With r2SCAN, we obtain for Ru substituting for Zr (Ru_Zr) in O6 Pb2 Ti1 Zr1 (R3m, rhombohedral) a d_min(Ru–O), q = +1 of 1.91 Å, a Δr(Ru) from the lattice site, q = +1 of 0.14 Å, a d_min(Ru–O), q = 0 of 1.91 Å, a Δr(Ru) from the lattice site, q = 0 of 0.16 Å, a d_min(Ru–O), q = -1 of 2.00 Å and a Δr(Ru) from the lattice site, q = -1 of 0.16 Å. With HSE06, we obtain for a Ru interstitial defect (Ruᵢ) in α-NbO₂ (remark: this charge state isn't settled) a d_min(Ru–O), q = +6 of 1.96 Å, a d_min(Ru–O), q = +4 of 2.03 Å and a d_min(Ru–O), q = 0 of 1.99 Å.